Simulation summary

Y2Cu2Ga(010) surface (C2/c, No. 15), 8.1 Å film
functional: DFT-r2SCAN
calculated band gap: 0.0 eV